{"formula": "orthorhombic Ru2CuAl3", "sg": "Cmmm", "case": "at a pressure of 5 GPa", "xc": "HSE06", "lowest optical phonon at the zone centre (negative if imaginary) [cm⁻¹]": 155.0}
{"formula": "rhombohedral SrLa2ZrO6", "sg": "R3", "xc": "WC", "volume [Å³/atom]": 15.8}
{"formula": "trigonal W4V2CN5", "sg": "P3m1", "case": "in the unit cell of Nb4V2CN5", "xc": "SCAN", "density of states within about 0.4 eV of the Fermi level [states/eV per atom]": 0.563}
{"formula": "orthorhombic WMoO4", "sg": "Cmmm", "case": "under uniaxial strain of -0.75% in the [001] direction", "xc": "r2SCAN-L", "density of states within about 0.2 eV of the Fermi level [states/eV per atom]": 0.305, "energy relative to the unstrained cell [meV/atom]": 0.832, "uniaxial stress, positive in tension [GPa]": -3.015}
{"formula": "V4InGeN2", "sg": "P-6m2", "xc": "PBEsol", "density of states within about 0.2 eV of the Fermi level [states/eV per atom]": 0.827, "shear modulus (Hill average) [GPa]": 93.69, "Young's modulus (Hill average) [GPa]": 241.0, "elastic constant C11 [GPa]": 290.6, "elastic constant C12 [GPa]": 131.0, "elastic constant C13 [GPa]": 136.2}
{"formula": "tetragonal LaHfRh2", "sg": "P4/mmm", "xc": "RPA@r2SCAN", "formation energy [eV/atom]": -0.68}
{"formula": "tetragonal Hf3Nb5Ru4", "sg": "I4/mmm", "case": "under uniaxial strain of -1% in the [001] direction", "xc": "r2SCAN", "volume [Å³/atom]": 17.2}
{"formula": "tetragonal MgLi2SiTe4", "sg": "I-42m", "case": "under uniaxial strain of +1% in the [100] direction", "xc": "r2SCAN", "volume [Å³/atom]": 30.4}
{"formula": "tetragonal Ga2SnS", "sg": "I-42d", "xc": "HSEsol+SOC", "hole mass (harmonic mean over directions) [m_e]": 0.675}
{"formula": "rhombohedral Y2In2S", "sg": "R-3m", "case": "-1% biaxial strain parallel to (0001)", "xc": "PBEsol", "lowest optical phonon at the zone centre (negative if imaginary) [cm⁻¹]": 45.20}
{"formula": "rhombohedral Sr2AsBr", "sg": "R-3m", "case": "(0001) in-plane biaxial strain of +3.6%, no out-of-plane cell relaxation", "xc": "r2SCAN", "mean distance to the nearest neighbour [Å]": 3.217, "shortest distance from Sr to its first shell of neighbours [Å]": 3.132, "longest distance from Sr to its first shell of neighbours [Å]": 3.473}
{"formula": "orthorhombic SrPdAs", "sg": "Cmcm", "xc": "HSE06", "remark": "doubtful", "density of states within about 0.4 eV of the Fermi level [states/eV per atom]": 0.380}